DFT results

Compound; Space group; Method; Result
ThBaAs2; R-3m, rhombohedral; r²SCAN+rVV10; "V_zz at the Ba nucleus -5.72 ×10²¹ V/m²; asymmetry parameter η of the Ba EFG tensor 0.00; Ba quadrupolar coupling magnitude 32.7 MHz; highest nuclear quadrupole resonance frequency of barium 16.3 MHz; V_zz at the Th nucleus 7.05 ×10²¹ V/m²; asymmetry parameter η of the Th EFG tensor 0.00"
Mg2Cu3Al2; R-3m; r²SCAN; "V_zz at the Mg nucleus -0.77 ×10²¹ V/m²; asymmetry parameter η of the Mg EFG tensor 0.00; Mg quadrupolar coupling magnitude 3.69 MHz; highest nuclear quadrupole resonance frequency of magnesium 1.11 MHz; V_zz at the Al nucleus 1.04 ×10²¹ V/m²; asymmetry parameter η of the Al EFG tensor 0.00"